With r2SCAN, we obtain for Na on Mg's site in MgO (Fm-3m) a shortest Na–O separation, defect charge 0 of 2.17 Å and a displacement of Na from the lattice site in charge state 0 of 0.04 Å.

With r2SCAN, we obtain for the Na_In defect in ZnInGaO4 (IGZO) (R3m) a shortest Na–O separation, defect charge 0 of 2.18 Å, a displacement of Na from the lattice site in charge state 0 of 0.31 Å, a shortest Na–O separation, defect charge -1 of 2.31 Å, a displacement of Na from the lattice site in charge state -1 of 0.05 Å, a shortest Na–O separation, defect charge -2 of 2.32 Å and a displacement of Na from the lattice site in charge state -2 of 0.00 Å.

Calculations on the Na_Zr defect in polar orthorhombic zirconium(IV) oxide with r2SCAN yield a shortest Na–O separation, defect charge 0 of 2.09 Å and a displacement of Na from the lattice site in charge state 0 of 0.29 Å.

Calculations on interstitial Na in Pb2ZrTiO6 (R3m) with HSE06 yield a shortest Na–O separation, defect charge +1 of 2.14 Å and a shortest Na–O separation, defect charge 0 of 2.16 Å.

With r2SCAN, we obtain for the Na_Ge defect in hexagonal germanium(IV) oxide (remark: this charge state isn't settled) a shortest Na–O separation, defect charge -3 of 2.30 Å and a displacement of Na from the lattice site in charge state -3 of 0.25 Å.

Calculations on interstitial Na in α-Ga2O3 (R-3c) with DD-RSH-CAM yield a shortest Na–O separation, defect charge +1 of 2.10 Å.

With HSE06, we obtain for the Na_Y defect in C-type yttrium sesquioxide (on the 8a site with 6 O neighbours at a mean 2.28 Å) (remark: this charge state isn't settled) a shortest Na–O separation, defect charge +4 of 2.15 Å, a displacement of Na from the lattice site in charge state +4 of 0.70 Å, a shortest Na–O separation, defect charge +2 of 2.27 Å, a displacement of Na from the lattice site in charge state +2 of 0.34 Å, a shortest Na–O separation, defect charge +1 of 2.23 Å and a displacement of Na from the lattice site in charge state +1 of 0.56 Å.

Calculations on interstitial Na in bixbyite In2O3 (Ia-3) with HSE06 yield a shortest Na–O separation, defect charge +1 of 2.27 Å.